First-principles data

DFT (PBE) predicts that rhombohedral Mg2O6SiTi (R3, no. 146) has an electron effective mass of 2.16 m_e.

DFT (r2SCAN) gives orthorhombic NbSi4V2Zr (Pmm2, no. 25) (at 12 GPa) an a-axis lattice constant of 3.505 angstrom, a b-axis lattice constant of 7.039 angstrom, a c-axis lattice parameter of 4.582 angstrom, a ρ_calc of 5.851 g/cm³, an average nearest-neighbor distance ⟨d_NN⟩ of 2.473 angstrom and a shortest Si–neighbor distance in the first coordination shell of 2.403 angstrom.

HSE06@PBE predicts that Li6Hf2O7 (C2/c) (+1.5% biaxial strain in the (001) plane) has a theoretical band-gap energy of 5.90 eV.

GFN1-xTB (tight binding) gives rhombohedral C3Ge2Si5 (R3m, no. 160) (+1.12% shear strain between [0001] and [1-100]) a near-Fermi-level density of states (DOS, window half-width ≈ 0.2 eV) of 0.189 states/eV per atom.

DFT (LDA) gives Fe3NiB2 (Fmm2) (+2.25% shear strain between [001] and [100]) a near-Fermi-level density of states (DOS, window half-width ≈ 0.2 eV) of 0.616 states/eV per atom, a spin polarisation in the vicinity of the Fermi level of -15.57 % and a largest single-site spin moment (m_max) of 2.178 Bohr magnetons.

PBE+D3(BJ) gives rhombohedral BN2Sc (R3, no. 146) a ρ_calc of 2.983 g/cm³, an average nearest-neighbor distance ⟨d_NN⟩ of 1.612 angstrom, an a-axis lattice constant of 4.963 angstrom, a c-axis lattice parameter of 19.68 angstrom and an average of the 3 shortest interatomic distances from the Sc site of 2.044 angstrom.

PET-OMat-S (machine-learned potential) predicts that trigonal MgO2Zn (P3m1, no. 156) has a V/N of 12.3 Å3/atom.

DFT (PBE) gives BaSrTi2O6 (I4mm) an energy difference ΔE with respect to the Pmm2 ordered configuration of 6.578 meV atom⁻¹.